When the conversion of adsorbed CCHO and adsorbed oxygen into adsorbed CCO and adsorbed OH on Mo(321) is calculated with r2SCAN+rVV10//rev-vdW-DF2 (remark: the same calculation in rev-vdW-DF2 missed its lab check), the transition-state energy relative to the separately adsorbed reactants is 1.72 eV.
When Ru(acac)2(ad) + O(ad) → Ru(CH3C(O)CHC(CH2)O)(acac)(ad) + OH(ad) on the (0001) face of ruthenium (acac: acetylacetonate) is calculated with rev-vdW-DF2 (remark: this method missed its lab check), the transition-state energy relative to the separately adsorbed reactants is 1.21 eV.